## Hf2IrPd (C2/m), (001) surface, 6.6 Å film
r2SCAN results
E_vac − E_F: 4.40 eV

## AlInGa4SeS5 (Cm)
PET-MAD-S 1.6+D3(BJ) (machine-learned potential) results
bulk modulus B_0: 36 GPa

## Hf3Pd4Bi2Sb2 (Fmm2), v_Sb^0, supercell size: 33 atoms, reference: pure elements
WC results
remark: doubtful: it includes the strain energy of another functional's geometry
defect formation energy: 4.35 eV

## Ba3Lu2O6 (I4/mmm), (101) face, 8.4-Å-thick slab
r²SCAN+rVV10 results
CBM depth below vacuum: 1.26 eV

## B-divanadium pentoxide (C2/c), C_O (site 1 of 3), doped with 10% carbon
SCAN results
total magnetization of the cell: 2 μB
max. atomic spin moment m_s: 0.670 μB

## Rb2LiRhH6 (P-3m1), (11-20) face, 11.8-Å-thick slab
HSE06 results
slab thickness d between the centres of the outermost atoms: 10.93 Å
shortest interatomic distance: 1.634 Å

## Ti4Si2CN (P-3m1)
MS-B86bl results
density of states within about 0.4 eV of the Fermi energy: 0.394 states/eV per atom

## InGaTe2 (P3m1), atomically thin sheet, 1L
HSEsol results
remark: doubtful: this k-mesh is coarse for a metal
ionization potential (IP): 5.80 eV

## UTi2O6 (C2/m), (010) face, 5.6-Å-thick slab
MACE-MPA-0 (machine-learned potential) results
γ_surf: 0.80 J/m²

## VCo2NiSi5 (P3m1), Ge substituting for Si (site 1 of 5), 1 in 20
r2SCAN results
lattice parameter along the a axis: 3.770 Å
lattice parameter c: 9.443 Å
average nearest-neighbor distance at the 10-coordinate dopant site: 2.570 Å
relative change in volume per atom: 0.652 %

## Ta5Nb2MoC8 (C2/m), Ti_Ta (site 1 of 4), 1 in every 10 substituted
r2SCAN results
density of states within about 0.4 eV of the Fermi energy: 0.319 states/eV per atom

## NbMoS3Se, atomically thin sheet
r2SCAN results
remark: doubtful
E_vac − E_F: 5.97 eV

## La2YSn (P4/mmm)
PBEsol results
formation enthalpy: -0.50 eV/atom

## beta-LiPb, In_Pb, 1 in every 16 substituted
AM05 results
density of states within about 0.4 eV of the Fermi energy: 0.358 states/eV per atom

## manganese gallium sulfide (R3m)
rev-vdW-DF2 results
lattice parameter along the a axis: 3.668 Å
lattice parameter c: 36.53 Å
calculated density: 3.777 g cm⁻³
average nearest-neighbor distance: 2.325 Å
avg. interlayer spacing: 12.18 Å
measured: MnGa2S4 (α, C2/c): density 3.6 g/cm³ (X-ray density)

## TaNb3Sn2O12 (P1)
MACE-MPA-0 (machine-learned potential) results
formation enthalpy: -2.53 eV/atom

## PdAu3Cu2In3 (P-62m)
WC results
density of states within about 0.4 eV of the Fermi energy: 0.340 states/eV per atom

## MgNi3 (P63/mmc)
HSE06 results
total magnetic moment per atom: 0.41 Bohr magnetons per atom

## MnAlSi (Pnma), In substituting for Al, 1 in 8
HSE06 results
remark: doubtful: the k-points may have missed a band edge, or a crossing of bands
calculated max. energy gap near E_F: 1.900 eV
calculated occupied-unoccupied gap: 1.900 eV

## WRuNiSi3 (R3m), (11-20) face, 7.8-Å-thick slab
BEEF-vdW results
density of states within about 0.2 eV of the Fermi energy: 0.500 states/eV per atom

## TiMnO4 (P21/c), v_Mn^0, supercell size: 36 atoms, reference: pure elements
r²SCAN+rVV10 results
remark: doubtful: it includes the strain energy of another functional's geometry
defect formation energy: 11.65 eV

## Co2CuAl3 (P4/mmm)
PBEsol results
volume: 11.8 Å^3/atom

## TaNbRu6 (I4/mmm), Pb_Ta, 1 in every 4 substituted
HSEsol results
density of states within about 0.4 eV of the Fermi energy: 0.871 states/eV per atom

## Ti2VO6 (P42/mnm), Ti_V^0, cell size N_atoms = 36
vdW-DF2 results
total magnetization of the cell: 3 μB
max. atomic spin moment m_s: 0.874 μB